Computed values

KNaIn2Te4 in I422 by r2SCAN -> electron effective mass 0.28 m_0
theophrastite (H$_2$NiO$_2$), 2D sheet, N = 3 layers by r2SCAN -> electron effective mass 0.75 m_0
monoclinic Bi$_3$SbTe$_6$ in #8, 2D sheet, layer number N = 1 by r2SCAN+D3(BJ) -> electron effective mass 0.11 m_0
Na4Ni2AlGaF14 in C2/m by PBEsol (remark: not the ground state; doubtful) -> electron effective mass 4.10 m_0
monoclinic LiNH$_2$O$_3$ in #14 by rev-vdW-DF2 (remark: doubtful) -> electron effective mass 7.74 m_0
rhombohedral ordered YSc$_{0.5}$In$_{0.5}$N$_2$ in #166 by PBEsol -> electron effective mass 0.38 m_0
cubic ordered Ba$_{0.5}$Sr$_{0.5}$Zr$_{0.5}$Ti$_{0.5}$O$_3$ in #216 by PBEsol+U -> electron effective mass 0.57 m_0
24H-CdI2 in P3m1, sheet, 1 layer by optB88-vdW -> electron effective mass 0.54 m_0
triclinic LuScGeSiO$_7$ in #1 by PBEsol -> electron effective mass 0.48 m_0
monoclinic ordered GeSn$_{0.5}$Si$_{1.5}$N$_4$ in #6 by PBE -> electron effective mass 0.37 m_0
orthorhombic Ba$_2$SnPbZr$_4$O$_{12}$ in #38 by SCAN (remark: doubtful) -> electron effective mass 1.16 m_0
InAl3O6 in Cm by PBE -> electron effective mass 0.36 m_0
CsRbSr2Cl6 in Amm2 by PBE+D3(BJ) -> electron effective mass 0.42 m_0
trigonal ordered ZnSe$_{0.5}$Te$_{0.5}$ in #156 by LDA -> electron effective mass 0.08 m_0
orthorhombic ordered In$_{0.25}$Ga$_{0.5}$Al$_{0.25}$P in #38 by PBE -> electron effective mass 0.25 m_0
rhombohedral ScInO$_3$ in #155 by TPSS -> electron effective mass 0.34 m_0
orthorhombic BN in #42, 2D sheet, N = 3 layers by LDA -> electron effective mass 0.42 m_0
monoclinic ordered Ge$_{1.5}$Si$_{1.5}$N$_4$ in #5 by PBEsol -> electron effective mass 0.37 m_0
monoclinic MnP$_2$SnS$_6$ in #5, 2D sheet, layer number N = 1 by LDA -> electron effective mass 3.07 m_0
CrOCl in Pmmn, sheet, 1 layer by rVV10 -> electron effective mass 1.08 m_0
rhombohedral MoSeTe in #160 by optB88-vdW -> electron effective mass 0.51 m_0
orthorhombic ordered BiSBr$_{0.5}$Cl$_{0.5}$ in #31 by PBE+D3 -> electron effective mass 0.44 m_0
Ga2Al2SbAs3 in Cm by PW91 -> electron effective mass 0.05 m_0
InGaAl10As12 in Amm2, #38 by PBEsol (remark: doubtful) -> electron effective mass 0.32 m_0
triclinic SnSeS in #1, 2D sheet, N = 2 layers by PBE+D3(BJ) (remark: doubtful) -> electron effective mass 0.35 m_0
rhombohedral InAlO$_3$ in #161 by LAK -> electron effective mass 0.32 m_0
rhombohedral Cu$_3$VSeS$_3$ in #160 by PBE -> electron effective mass 1.74 m_0
In3GaS4 in Pm by PBE+D3 -> electron effective mass 0.16 m_0
LaLu5Sc2O12 in Cm by mBJ (remark: doubtful) -> electron effective mass 8.24 m_0
orthorhombic Li$_2$CdSiO$_4$ in #20 by PBE -> electron effective mass 0.48 m_0
monoclinic BiSbS$_3$ in #12 by PBEsol+D3 (remark: doubtful: the gap is so narrow that the bands may be inverted) -> electron effective mass 0.17 m_0
monoclinic In$_4$GaAlN$_6$ in #8 by r2SCAN -> electron effective mass 0.11 m_0